Simulation summary

| crystal | symmetry | system | theory | remark | result |
|---|---|---|---|---|---|
| K2NiF4-type Sr$_2$RuO$_4$ | - | (001) surface, 6.3 Å slab | GGA-PBEsol | - | WF 2.53 eV |
| Ga$_3$Al$_2$P$_4$Sb | R3m | (11-20) surface, 5.9 Å slab | HSE06 | - | electron affinity χ 4.77 eV |
| Ba2Ag4SnAs3 | P-4m2 | - | r²SCAN | - | theoretical E$_g$ 0.00 eV |
| Ca2ZrO4 | Pbam | (010) surface, 4.9 Å film | SCAN+rVV10 | doubtful: it includes the strain energy of another functional's geometry | specific surface energy 1.50 J/m² |
| Rh$_3$Cu$_7$ | C2/m | (110) surface, 3.5 Å slab | HISS | doubtful: it includes the strain energy of another functional's geometry | specific surface energy 1.77 J/m² |
| CdHg6SeTeS5 | Cm | - | r²SCAN | - | V/N 27.6 Å^3/atom |
| Hf$_2$W$_{10}$Mo$_9$C$_{21}$ | P-62m | long dopant–dopant distance | r²SCAN | - | DOS within ~0.4 eV of E$_F$ 0.296 states/eV per atom |
| MnSb$_2$ | Pa-3 | - | r²SCAN | - | enthalpy of formation -0.09 eV/atom |